First-principles data

With r2SCAN with spin–orbit coupling, we obtain for Tl3Sc(BO3)2 (P-3m1) a hole-band spin splitting of 0.00 meV, a spin-splitting coefficient α_VB of 0.00 eV Å, a spin-orbit-induced spin splitting in the conduction band of 0.00 meV and a k-linear conduction-band spin-splitting coefficient of 0.00 eV Å.
With r2SCAN with spin–orbit coupling, we obtain for Li2TlInCl6 (R-3) a hole-band spin splitting of 0.00 meV, a spin-splitting coefficient α_VB of 0.00 eV Å, a spin-orbit-induced spin splitting in the conduction band of 0.00 meV and a k-linear conduction-band spin-splitting coefficient of 0.00 eV Å.
Calculations on RbTl3Br6 (P21/c) with r2SCAN with spin–orbit coupling yield a hole-band spin splitting of 0.00 meV, a spin-splitting coefficient α_VB of 0.00 eV Å, a spin-orbit-induced spin splitting in the conduction band of 0.00 meV and a k-linear conduction-band spin-splitting coefficient of 0.00 eV Å.
Calculations on NaBa2AcTe4 (P2/m) with r2SCAN with spin–orbit coupling yield a hole-band spin splitting of 0.00 meV, a spin-splitting coefficient α_VB of 0.00 eV Å, a spin-orbit-induced spin splitting in the conduction band of 0.00 meV and a k-linear conduction-band spin-splitting coefficient of 0.00 eV Å.
With r2SCAN with spin–orbit coupling, we obtain for PdPtCl6 (C2/m) a hole-band spin splitting of 0.00 meV, a spin-splitting coefficient α_VB of 0.00 eV Å, a spin-orbit-induced spin splitting in the conduction band of 0.00 meV and a k-linear conduction-band spin-splitting coefficient of 0.00 eV Å.
With r2SCAN with spin–orbit coupling, we obtain for Cs2USb2S6 (C2/m) a hole-band spin splitting of 0.00 meV, a spin-splitting coefficient α_VB of 0.00 eV Å, a spin-orbit-induced spin splitting in the conduction band of 0.00 meV and a k-linear conduction-band spin-splitting coefficient of 0.00 eV Å.
With r2SCAN with spin–orbit coupling, we obtain for PbSe3 (P21/m) a hole-band spin splitting of 0.00 meV, a spin-splitting coefficient α_VB of 0.00 eV Å, a spin-orbit-induced spin splitting in the conduction band of 0.00 meV and a k-linear conduction-band spin-splitting coefficient of 0.00 eV Å.
With r2SCAN with spin–orbit coupling, we obtain for Cs3Ge2Br7 (I4/mmm) a hole-band spin splitting of 0.00 meV, a spin-splitting coefficient α_VB of 0.00 eV Å, a spin-orbit-induced spin splitting in the conduction band of 0.00 meV and a k-linear conduction-band spin-splitting coefficient of 0.00 eV Å.
Calculations on K2ThTe3O12 (Pnma) with r2SCAN with spin–orbit coupling yield a hole-band spin splitting of 0.00 meV, a spin-splitting coefficient α_VB of 0.00 eV Å, a spin-orbit-induced spin splitting in the conduction band of 0.00 meV and a k-linear conduction-band spin-splitting coefficient of 0.00 eV Å.
With r2SCAN with spin–orbit coupling, we obtain for C10H12Cl2O4 (P21/c) a hole-band spin splitting of 0.00 meV, a spin-splitting coefficient α_VB of 0.00 eV Å, a spin-orbit-induced spin splitting in the conduction band of 0.00 meV and a k-linear conduction-band spin-splitting coefficient of 0.00 eV Å.
With r2SCAN with spin–orbit coupling, we obtain for HfAs8O18 (C2/c) a hole-band spin splitting of 0.00 meV, a spin-splitting coefficient α_VB of 0.00 eV Å, a spin-orbit-induced spin splitting in the conduction band of 0.00 meV and a k-linear conduction-band spin-splitting coefficient of 0.00 eV Å.
Calculations on C17H13N (C2/c) with r2SCAN with spin–orbit coupling yield a hole-band spin splitting of 0.00 meV, a spin-splitting coefficient α_VB of 0.00 eV Å, a spin-orbit-induced spin splitting in the conduction band of 0.00 meV and a k-linear conduction-band spin-splitting coefficient of 0.00 eV Å.